Computed values

mBEEF run on ZrPd4Pt4 (Cm) finished: theoretical band gap = 0.00 eV
PET-OMAD-S (machine-learned potential) run on Pt2AuCu (P4mm) finished: cell volume per atom = 14.6 Å3/atom
rVV10 run on TaWSe₂Te₂ (P3m1), (0001)-plane biaxial strain: +1% finished: density of states within about 0.2 eV of the Fermi energy = 0.534 states/eV per atom, energy relative to the unstrained structure = 2.355 meV per atom, half-trace of the in-plane stress tensor (compression negative) = 1.523 GPa
MS2 run on GaWCN (P3m1) (remark: doubtful: it includes the strain energy of another functional's geometry) finished: E_f = 0.22 eV per atom